Nb2Zn5Al (P4/mmm), spin-orbit: if heavy by DFT-r2SCAN => resistivity at 300 K of a square wire 8 nm wide in r2SCAN, with any correction for spin-orbit coupling 30.2 μΩ cm
AlZnIr4Sc2 (P4/mmm, no. 123) by DFT-r2SCAN => net magnetic moment 0.0 μB per atom
ZnGe7As2 (I-4m2) by DFT-r2SCAN => bulk modulus 70 GPa
Cu2NaAsSe4(100) surface (I-42m, no. 121) by DFT-r2SCAN (remark: perhaps lowered by a distortion) => surface energy 0.3 J/m²
ZnV4O11 (C2/m) by DFT-r2SCAN => volume 11 Å³ per atom
LaP (P63/mmc, no. 194) by DFT-r2SCAN => formation energy -1.8 eV per atom [observed: LaP (NaCl type, Fm-3m): formation enthalpy = -72.2 kcal/mol]
NaBrO3 (P213, no. 198) by r2SCAN+rVV10 => formation energy -0.7 eV per atom [observed: formation enthalpy = -334.09 kJ/mol (298 K)]
InGd3O6 (R-3, no. 148) by DFT-r2SCAN => formation energy -3.2 eV per atom